Simulation summary

According to DFT (r2SCAN), thallium substituting for gallium in Ga1 Pt4 Zn3 (C2/m, monoclinic) (1 out of 4) has a density of states N(E) averaged over approximately E$_{F}$ ± 0.4 eV of 0.211 states/eV per atom.
According to r2SCAN+D3(BJ), tin substituting for gallium in Ga2 Se5 (I4/m, tetragonal) (1 out of 8) has a calculated maximum gap around the Fermi energy of 0.937 eV and a calculated E$_{LUMO}$ − E$_{HOMO}$ of 0.000 eV.
According to AM05, ScCu5 (F-43m) has a density of states N(E) averaged over approximately E$_{F}$ ± 0.4 eV of 0.516 states/eV per atom.
At the r2SCANh level, BP (P63/mmc) shows a calculated band gap of 1.26 eV. Experimentally, BP (zinc blende, F-43m) has a band gap of 2.02 eV (single crystal, 298 K, indirect, photo-emf at Au contact).